Computed values

bare molybdenum(110), reaction HfCp2Me2 → HfC6H8* + C5H5* + CH3* (in which further bonds part too; HfCp2Me2 = bis(cyclopentadienyl)dimethylhafnium), A = 1.12 nm² per cell
functional: r2SCAN+rVV10
remark: other bonds change too; the saddle covers only part of the step
Bader charge of the reacting Hf atom at the transition state: 1.77 e

amorphous HfO$_2$ with 6.7 OH/nm², reaction O-[C4H12NSi]* + Hf(NO3)4 → O-Hf(NO3)3* + [C4H12NSi]NO3 at a full inhibitor layer of bis(dimethylamino)dimethylsilane (bound by SiMe2(NMe2)2 + H* → SiC4H12N* + C2H7N; 1.7 per nm²), less one molecule per cell,, A = 1.19 nm² per cell
functional: r2SCAN+rVV10
remark: one patch of a glass that a learned potential made
Bader charge of the reacting Hf atom at the transition state: 2.69 e

bare copper(100), reaction HfCp(NMe2)3 → Hf(NMe2)3* + C5H5* (HfCp(NMe2)3 = (cyclopentadienyl)tris(dimethylamido)hafnium), A = 1.01 nm² per cell
functional: r2SCAN+rVV10
Bader charge of the reacting Hf atom at the transition state: 2.31 e

uncovered t-W$_2$N(001), β-Mo$_2$N prototype, reaction HfCl4 → HfCl3* + Cl*, A = 1.46 nm² per cell
functional: r2SCAN+rVV10
remark: the slab has a lower form
Bader charge of the reacting Hf atom at the transition state: 1.71 e
Bader charge of the reacting Cl atom at the transition state: -0.65 e